* Al$_{12}$NiMg$_{16}$ (R3m, rhombohedral): PBE cell volume per atom 19.5 Å3/atom
* Al3BN4 (Pm), at 4 GPa: PBE longest Al–X distance (X = first-shell neighbor) 1.948 Å, ΔV/V -1.788 %